{"compound": "tetragonal Ba2 Ca1 Sr1", "space_group": "P4mm, #99", "system": "(110)-oriented surface, thickness t = 16.9 Å", "method": "HSE06 hybrid DFT", "electronic density of states near the Fermi level (within about 0.2 eV) [states/eV per atom]": 1.160}
{"compound": "hexagonal Mo1 Sn1 Te4", "space_group": "P-6m2, #187", "method": "HISS", "remark": "doubtful", "electronic density of states near the Fermi level (within about 0.4 eV) [states/eV per atom]": 0.319}
{"compound": "triclinic Cu4 In1 Pd7", "space_group": "P-1, #2", "system": "(001)-oriented surface, thickness t = 6.6 Å", "method": "DFT (PBEsol)", "surface energy [J m⁻²]": 1.68}
{"compound": "monoclinic Mo1 Ta3 W1", "space_group": "C2/m, #12", "system": "(010)-oriented surface, thickness t = 4.5 Å", "method": "vdW-DF2", "electronic density of states near the Fermi level (within about 0.2 eV) [states/eV per atom]": 1.298}
{"compound": "Si3C2Ge", "space_group": "P-4m2", "system": "neutral F interstitial, 48-atom cell", "method": "r2SCAN+D3(BJ)+SOC", "electronic density of states near the Fermi level (within about 0.4 eV) [states/eV per atom]": 0.152}
{"compound": "tetragonal Ga8 Sn1", "space_group": "I4/mmm, #139", "system": "(110)-oriented surface, thickness t = 12.3 Å", "method": "DFT-LDA", "E_vac − EF [eV]": 4.37}
{"compound": "triclinic I1 K4 Sb2 Se7 Y2", "space_group": "P1, #1", "system": "middle impurity pair", "method": "HSE06 hybrid DFT", "calculated widest gap in the density of states around EF [eV]": 1.317, "calculated energy gap between occupied and unoccupied states [eV]": 1.317}
{"compound": "anatase TiO2", "space_group": "I41/amd", "system": "(110) surface, 5.3 Å film", "method": "DFT-LDA", "electron affinity (EA) [eV]": 4.67, "experimental value": "TiO2 (anatase, I41/amd): electron affinity 3.9 eV"}
{"compound": "Hf4NiAl", "space_group": "P4/mcc", "method": "r2SCAN meta-GGA", "lattice parameter a [Å]": 6.597, "lattice parameter c [Å]": 5.247}
{"compound": "monoclinic Br1 Cs1 Hg1 I2", "space_group": "P2_1/m, #11", "system": "(001)-oriented surface, thickness t = 8.2 Å", "method": "DFT (PBEsol)", "surface energy [J m⁻²]": 0.05}
{"compound": "cubic Al1 Nb1 O6 Sr2", "space_group": "Fm-3m, #225", "system": "Nb-site In, 1 in every 4 substituted", "method": "r2SCANh", "calculated energy gap between occupied and unoccupied states [eV]": 0.000}
{"compound": "cubic Au1 Nb6 Ni1", "space_group": "Pm-3, #200", "system": "neutral vacant Nb site, supercell size: 32 atoms", "method": "HISS", "electronic density of states near the Fermi level (within about 0.4 eV) [states/eV per atom]": 0.746}
{"compound": "rhombohedral Ga1 Nb2 Zn3", "space_group": "R-3m, #166", "system": "neutral vacant Zn site, supercell size: 24 atoms", "method": "DFT (PBEsol)", "electronic density of states near the Fermi level (within about 0.4 eV) [states/eV per atom]": 0.539}
{"compound": "trigonal Au2 Pd7", "space_group": "P-31m, #162", "system": "neutral vacant Au site, supercell size: 27 atoms", "method": "DFT (PBEsol)", "electronic density of states near the Fermi level (within about 0.4 eV) [states/eV per atom]": 1.485}
{"compound": "MnB2SnO6", "space_group": "R-3", "system": "Ni substituting for B, 1 in 8", "method": "r2SCAN meta-GGA", "M_tot per cell [μ_B]": 21, "largest local magnetic moment (spin contribution) [μ_B]": 4.437}
{"compound": "tetragonal Ga2 Mn1 O4", "space_group": "I-4, #82", "system": "neutral vacant O site, relative to the pure elements, supercell of 35 atoms", "method": "DFT (PBEsol)", "energy of formation [eV]": 3.85}